Simulation summary

| Crystal | Case | Method | Interatomic distance r(Si–O) to the 7th closest O atom [Å] | Si–O stretching force constant for the 7th nearest O atom [eV/Å²] |
|---|---|---|---|---|
| monoclinic HfO₂ | Si_{Hf}, net charge -2 e | r²SCAN | 2.79 | 0.4 |